Crystal & Case & Functional & Remark & Energy relative to the free gas (at the transition state for passing through) [eV] \\
\hline
lone NH$_3$ molecule on free-standing 2D h-BN with an 16-atom vacancy of four rings in a pyrene arrangement, the pore rim of 10 atoms each carrying one H & relaxed defect with distinct sides, one designated upper & RPBE-D3(0) on r2SCAN+rVV10 geometries & r2SCAN+rVV10 missed its lab check on the few such cases measured; partly strain, at r2SCAN+rVV10's lattice constant; only a gas that has settled in a well meets a barrier & -0.29 \\